MACE-MPA-0 (machine-learned potential) gives Hf4CuZn (P4/mmm, #123) a bulk elastic modulus of 117 GPa.